Computed values

Sn2Si2Ge3 (space group Cm), P substituting for Si (site 2 of 4), 1 in 12
functional: PBEsol
remark: doubtful
substitution energy E_sub: 0.08 eV